DFT results

Measurements on V5O9 (P-1) find a formation enthalpy of -3380.4 kJ/mol (298 K). We ran vdW-DF3-opt2 on Magnéli phase V$_{5}$O$_{9}$ and found that its enthalpy of formation is -2.6 eV atom⁻¹. Experiment gives EuTe (Fm-3m) a formation enthalpy of -389.9 kJ/mol (rock-salt, 298 K). When rock-salt EuTe in Fm-3m is calculated with BLYP, the enthalpy of formation is -1.8 eV atom⁻¹. When orthorhombic ZnSiN$_{2}$ in #33 is calculated with BLYP, the enthalpy of formation is -0.7 eV atom⁻¹. We ran r2SCAN+D3 on SrCd$_{2}$Sb$_{2}$ in #164 and found that its enthalpy of formation is -0.6 eV atom⁻¹. When Tl$_{2}$SnS$_{3}$ in #12 is calculated with DFT-r2SCAN, the enthalpy of formation is -0.5 eV atom⁻¹. When langasite-type Sr$_{3}$Ga$_{3}$TaSi$_{2}$O$_{14}$ is calculated with revPBE, the enthalpy of formation is -2.5 eV atom⁻¹. When LiZnP in #216 is calculated with optB88-vdW, the enthalpy of formation is -0.6 eV atom⁻¹. When orthorhombic CsPbBr$_{3}$ is calculated with DFT-r2SCAN, the enthalpy of formation is -1.5 eV atom⁻¹.